rev-vdW-DF2 run on SiH₂Cl₂ adsorbate on the Si-terminated (011) surface of PtSi (axis setting b < a < c) precovered with 17.7 Pt atoms per nm², supercell area of 1.58 nm² (remark: an adsorbed state may be short-lived; it may split as it lands) finished: d(Cl_ads–Pt_surf), shortest = 2.79 Å, longest intra-adsorbate Cl-Si bond length = 2.08 Å, longest intra-adsorbate Si-H bond length = 1.51 Å